Simulation summary

Formula	Symmetry	System	Functional	Result
Ni2CuPb intermetallic	I4/mmm	-	r²SCAN	density of states within about 0.2 eV of the Fermi level 0.581 states/eV per atom; mean Fermi velocity 5.060 10⁵ m/s
SrSc3Zn2	P4/mmm	-	r²SCAN	density of states within about 0.2 eV of the Fermi level 1.160 states/eV per atom; Drude plasma energy (mean over directions) 3.190 eV; Drude plasma energy (in the basal plane) 3.333 eV; resistivity times mean free path, ρλ (mean over directions) 14.25 10⁻¹⁶ Ω m²; resistivity times mean free path, ρλ (in the basal plane) 12.99 10⁻¹⁶ Ω m²; resistivity times mean free path, ρλ (along c) 17.69 10⁻¹⁶ Ω m²
PdWP2 (palladium tungsten phosphide)	P63/mmc	-	PBEsol	density of states within about 0.2 eV of the Fermi level 0.240 states/eV per atom; shear modulus (Hill average) 77.07 GPa; Young's modulus (Hill average) 204.9 GPa; elastic constant C11 264.1 GPa; elastic constant C12 146.0 GPa; elastic constant C13 169.6 GPa
Mo2PtAu	Cmmm	-	PBEsol	density of states within about 0.2 eV of the Fermi level 0.878 states/eV per atom; mean Fermi velocity 3.817 10⁵ m/s; shear modulus (Hill average) 123.5 GPa; Young's modulus (Hill average) 321.8 GPa; Drude plasma energy (mean over directions) 6.108 eV; resistivity times mean free path, ρλ (mean over directions) 7.308 10⁻¹⁶ Ω m²
Ti2NbN3 (titanium niobium nitride)	Immm	-	PBEsol	density of states within about 0.2 eV of the Fermi level 0.405 states/eV per atom; shear modulus (Hill average) 186.0 GPa; Young's modulus (Hill average) 465.6 GPa; Drude plasma energy (mean over directions) 7.604 eV; resistivity times mean free path, ρλ (mean over directions) 6.319 10⁻¹⁶ Ω m²; Poisson's ratio (Hill average) 0.251
Y2RhGe	Amm2	on the lattice of Y2AuGe	r²SCAN	density of states within about 0.2 eV of the Fermi level 0.761 states/eV per atom; mean Fermi velocity 3.051 10⁵ m/s
La2Ir2Ni intermetallic	Immm	-	v2-sregTM	density of states within about 0.2 eV of the Fermi level 0.508 states/eV per atom
Mn2B (manganese boride)	I4/mcm	at 8 GPa	PBEsol	density of states within about 0.2 eV of the Fermi level 0.768 states/eV per atom